First-principles data

When an In atom (bonded to 5 O; 2.75 Å from the defect) at interstitial H (charge +1; as a hydroxyl; nearest metals In at 2.6 Å, Zn at 2.6 Å, Ga at 2.7 Å, In at 2.8 Å and Zn at 2.8 Å) in InGaZnO₄ (amorphous, low density, 5.24 g/cm³) is calculated with r²SCAN (remark: such values missed their lab check, which had only other elements; a learned potential made the glass), the indium-115 quadrupolar coupling C_Q is -204 MHz and the quadrupolar asymmetry parameter η_Q is 0.82.